Calculated properties

DFT-PBEsol gives MgZn4O5 in C2/m an energy of formation of -1.64 eV/atom.